Calculated properties

crystal  space group  system  functional  remark  result
bcc Mo(110) surface with one C adatom per surface cell  -  cell cross-section parallel to the surface: 112 Å²  LAK + Boltzmann transport  the same calculation in r2SCAN missed its lab check  1 - p (0 for a specular surface) 0.384; resistivity increase due to surface scattering times film thickness, per surface, for thick films, averaged over the direction of current flow 4.19 μΩ cm nm; resistivity increase due to surface scattering times film thickness, per surface, for thick films carrying current along [001] 5.31 μΩ cm nm; resistivity increase due to surface scattering times film thickness, per surface, for thick films carrying current along [1-10] 3.06 μΩ cm nm; σd (diffuse scattering, per defect) 32.7 Å²; Δ(ρt)/nd with nd in nm⁻² (clean surface as reference) 3.56 μΩ cm nm
gas-phase dissociation ZrCl2(OiPr) → ZrCl(OiPr) + Cl  -  -  PBE0-D3(BJ)//ωB97X-D3(BJ)  not checked against measurements; a ground state's spin is unsure  bond dissociation energy D_0 5.34 eV
RhO2  P42/mnm  -  r2SCAN+rVV10//rev-vdW-DF2  not checked against measurements; open d shells are described poorly without a U  ΔHf(298 K) from Rh(s) and O2(g, 1 bar), harmonic approximation -0.993 eV/atom
bare (10-10) surface of wurtzite ZnO  -  reaction Zn* + HfCl4(g) → [1 Hf in Zn's place, with 2 Cl adsorbed]* + ZnCl2(g) at a top Zn atom (originally bonded to 3 O), periodic surface cell, 1.34 nm² in area  HSE06-D3(BJ)//r2SCAN+rVV10  not checked against measurements  conversion reaction energy -3.00 eV
the aqueous cleavage of the Si-Si bond of SiF-Si under the dimer of a nine-atom cage cut from Si(100) and capped with H (a cluster model of silicon) by HF2⁻  -  3 further explicit waters, etchant at 1 mol/L, associative path  r2SCAN-D4/SMD//B3LYP-D4  this method missed its lab check; no saddle was found, so a constrained structure stands in for it; in ωB97M-V/SMD it lies below a neighboring minimum, so is no barrier from that side  ΔG(separated reactants → TS2) for Si–Si bond cleavage at 25 °C 55.0 kJ/mol
In-Ga-Zn oxide (amorphous, 2:2:1 metal atomic ratio)  -  Ga atom (bonded to 4 O at 1.82 to 1.86 Å), defect-free, melt-quenched sample 6  r2SCAN with semicore states  such values missed their lab check; a learned potential made the glass  C_Q(⁷¹Ga) -18.9 MHz
one Sr atom on free-standing pristine monolayer 1T-SnS2  -  -  HSE06+rVV10 on r2SCAN+rVV10 geometries  not checked against measurements; a trap on the path costs more to leave  penetration barrier through the sheet from the landing site 2.38 eV
reaction C2* → 2 C* on Sc/Si-terminated ScSi(010) (axes c < a < b)  -  -  optB88-vdW//rev-vdW-DF2  the same calculation in rev-vdW-DF2 missed its lab check  activation energy from the adsorbed reactant 2.50 eV
Zr(NMe2)4 adsorbed on amorphous SiO2 with 4.1 Si-CH3 per nm²  -  molecular adsorbate, areal density 0.69 nm⁻²  r2SCAN+rVV10  not checked against measurements; one small patch, and a learned potential made the glass  electronic adsorption energy ΔE_ads, exothermic negative -0.82 eV
NiAl  Pm-3m  free-standing 3.04 nm thick (110) film, 15 atomic layers, with 8.6 N atoms/nm² adsorbed in an ordered layer on the top face, 300 K, current along [001]  RPBE on rescaled r2SCAN geometries  not checked against measurements  ballistic conductance per unit width G/W 31.3 G₀/nm; ballistic conductance per unit area 0.785 ×10¹⁵ S/m²; ballistic conductance per unit area relative to bulk 0.813; conductivity ratio σ/σ_bulk assuming equal, constant relaxation times 0.641; ballistic conductance relative to the clean film along the same crystal direction 0.848
amorphous oxide of In and Zn in the atomic ratio 1:3  -  Zn atom (with a share of the trapped electrons; neighbours O at 1.96, 2.00 and 2.15 Å; nearest metal Zn at 2.60 Å; 1.76 Å from the defect) at an O vacancy holding one H (charge -1; as H on metal; the missing O was bonded to 1 In and 3 Zn; nearest metals Zn at 1.5 Å, Zn at 1.8 Å, In at 2.0 Å, Zn at 2.5 Å and Zn at 3.1 Å)  HSE06 ΔSCF on r2SCAN geometries  not checked against measurements; a learned potential made the glass; it may ionize in a larger cell; metals trap two of the electrons, and in HSE06 such forms are almost never as stable as charge +1; without the cell's charged background, about 0.2 eV higher per unit of positive charge  Zn 2p core-level binding energy shift relative to the Zn average in the defect-free film 0.17 eV
amorphous In-Ga-Zn oxide (In:Ga:Zn = 1:1:2)  -  H atom (neighbours Zn at 1.67 Å (which has 4 O), Zn at 1.71 Å (4 O); nearest O at 2.35 and 2.45 Å) at interstitial H (charge 0; as H on metal; nearest metals Zn at 1.7 Å, Zn at 1.7 Å, Ga at 2.7 Å, Zn at 3.1 Å and In at 3.2 Å)  HSE06 on r2SCAN geometries  a learned potential made the glass; the structure isn't a minimum in HSE06; this form is never the stable one in HSE06  ¹H Fermi contact hyperfine coupling 679 MHz; A_min(¹H) (hyperfine principal value of smallest magnitude) 678 MHz; second-strongest principal hyperfine coupling to the hydrogen-1 nucleus 679 MHz; strongest principal hyperfine coupling to the hydrogen-1 nucleus 680 MHz